DFT results

With DFT-HSE06, we obtain for Mg4Te3S in Cm a theoretical band-gap energy of 2.71 eV. With DFT-PBEsol, we obtain for YCuTl5 in P4/mmm (on the lattice of YCuIn5) a theoretical band-gap energy of 0.00 eV. When PtSe2 (1T, P-3m1) is measured, the band gap is 0.62 eV (film, bilayer, scanning tunneling spectroscopy). Calculations on 1T-PtSe2 in P-3m1 with HSE12 (remark: doubtful) yield a theoretical band-gap energy of 0.33 eV. With evGW0@r2SCAN, we obtain for CaHN in Pnma, orthorhombic a theoretical band-gap energy of 4.20 eV.